Calculated properties

## Fe3Al2Si in P63/mmc, (10-10) surface, 12.4 Å film
r2SCAN+rVV10 results
N(E) within ~0.2 eV of E_F: 0.440 states/eV per atom
DOS spin polarization near E_F: -23.36 %
maximum spin magnetic moment on a single atom: 2.568 μB